First-principles data

crystal  space group  case  functional  remark  result
rock-salt YP  Fm-3m  -  LDA  -  DOS within ~0.4 eV of E_F 0.117 states/eV per atom
scandium iridium antimonide Sc6IrSb2  P31m  neutral point defect Sb_Sc (11-fold site), 27-atom simulation cell  PBEsol  -  DOS within ~0.4 eV of E_F 0.956 states/eV per atom
W  Pm-3n  -  HSE06  -  DOS within ~0.4 eV of E_F 0.290 states/eV per atom
intermetallic YCu3Al2  Cmcm  point defect Lu_Y, sublattice concentration 1/4  r2SCAN+SOC  -  DOS within ~0.4 eV of E_F 0.393 states/eV per atom
Ag2V3S6Te  P-62m  point defect Zn_Ag, sublattice concentration 1/6  OFR2  -  DOS within ~0.4 eV of E_F 0.374 states/eV per atom
neodymium nickel phosphide NdNi2P2  I4/mmm  -  HSE06  -  DOS within ~0.4 eV of E_F 0.245 states/eV per atom; spin polarization near the Fermi level -0.88 %; maximum atom-resolved spin moment 3.004 μ_B
Pt3Ni5GeSi3  Pm  neutral point defect Ge_Si (next to 6 Ni and 3 Pt), 24-atom simulation cell  LDA  -  DOS within ~0.4 eV of E_F 0.254 states/eV per atom
intermetallic Cu4Al3  R3m  point defect Zn_Al (site 3 of 3), doped with 4.76% zinc  PBEsol  -  DOS within ~0.4 eV of E_F 0.297 states/eV per atom
vanadium tungsten nitride VWN2  P3m1  point defect Ti_V (site 3 of 3), sublattice concentration 1/12  HSE06  -  DOS within ~0.4 eV of E_F 0.327 states/eV per atom
intermetallic YZnSn  P6_3/mmc  -  rev-vdW-DF2  -  DOS within ~0.4 eV of E_F 0.208 states/eV per atom
intermetallic Mg14YSn  P-6m2  neutral point defect V_Mg (next to 10 Mg and 2 Sn), 32-atom simulation cell  r2SCAN  -  DOS within ~0.4 eV of E_F 0.489 states/eV per atom
ordered Mg3In0.5Al0.5  P4/mmm  -  BLYP  -  DOS within ~0.4 eV of E_F 0.415 states/eV per atom
intermetallic Ti7Co6  R-3m  -  r2SCAN  -  DOS within ~0.4 eV of E_F 1.032 states/eV per atom
intermetallic MoCo2Ni  I4/mmm  -  MS1  -  DOS within ~0.4 eV of E_F 1.002 states/eV per atom
WVS3Se  P3m1  neutral point defect v_V (next to 3 S and 3 Se), 36-atom simulation cell  r2SCAN+D3(BJ)  doubtful: the cells may differ in a second way, such as a distortion that only some of them made, so their differences needn't come from the stated change  DOS within ~0.4 eV of E_F 0.250 states/eV per atom; spin polarization near the Fermi level 3.57 %; net spin magnetic moment per cell 3.369 μ_B
intermetallic RuCo3  P-6m2  neutral point defect Ru_Co (next to 9 Co and 3 Ru), 36-atom simulation cell  r2SCAN+rVV10  -  DOS within ~0.4 eV of E_F 0.987 states/eV per atom; spin polarization near the Fermi level -28.28 %; net spin magnetic moment per cell 45.48 μ_B; maximum atom-resolved spin moment 1.938 μ_B
Sc4SbTe3  C2/m  point defect I_Te (site 1 of 2), sublattice concentration 1/18  MS-B86bl  -  DOS within ~0.4 eV of E_F 0.671 states/eV per atom
intermetallic TiCoNi2Al4  P4/mmm  neutral point defect H_i, 32-atom simulation cell  r2SCAN+rVV10  -  DOS within ~0.4 eV of E_F 0.510 states/eV per atom
Ti2Ir2Co2ZnIn  P-4m2  point defect Mg_Zn, sublattice concentration 1/4  r2SCAN  -  DOS within ~0.4 eV of E_F 0.399 states/eV per atom; spin polarization near the Fermi level 32.18 %; net spin magnetic moment per cell 4.912 μ_B; maximum atom-resolved spin moment 1.263 μ_B
strontium cobalt palladium nitride Sr2CoPdN  P4/mmm  point defect Ba_Sr, sublattice concentration 1/12  r2SCAN  -  DOS within ~0.4 eV of E_F 0.425 states/eV per atom
bcc Au  -  -  r2SCAN  doubtful  DOS within ~0.4 eV of E_F 0.296 states/eV per atom
pyrite-type RuO2  -  -  r2SCAN+rVV10  -  DOS within ~0.4 eV of E_F 0.511 states/eV per atom
Nb5WC2N4  Imm2  neutral point defect V_Nb (site 3 of 3), 24-atom simulation cell  PBEsol  -  DOS within ~0.4 eV of E_F 0.381 states/eV per atom
Ca4HfNb3N8  R-3m  -  PBEsol  -  DOS within ~0.4 eV of E_F 0.294 states/eV per atom
intermetallic Pt2CuAl  Pmmm  -  r2SCAN  -  DOS within ~0.4 eV of E_F 0.237 states/eV per atom
calcium bismuth oxide Ca5Bi3O  Fmmm  -  HSE12s  -  DOS within ~0.4 eV of E_F 0.213 states/eV per atom
YB4  P4/mbm  -  SG4  -  DOS within ~0.4 eV of E_F 0.115 states/eV per atom
titanium indium bismuth nitride Ti4InBiN2  P-6m2  neutral point defect Bi_Ti (site 2 of 2), 32-atom simulation cell  r2SCAN  -  DOS within ~0.4 eV of E_F 0.594 states/eV per atom
CaCu2O3  Pmmn  Sb substituting for Ca, 1 in 8  HISS  -  DOS within ~0.4 eV of E_F 0.179 states/eV per atom
ordered Hf0.75Ti0.25N  Cmmm  neutral point defect V_Ti, 32-atom simulation cell  r2SCAN  -  DOS within ~0.4 eV of E_F 0.294 states/eV per atom
intermetallic RuCoCu2Al6  P3m1  -  OFR2  -  DOS within ~0.4 eV of E_F 0.393 states/eV per atom
Y8GaTe4S3  R-3m  -  vdW-DF2  -  DOS within ~0.4 eV of E_F 0.408 states/eV per atom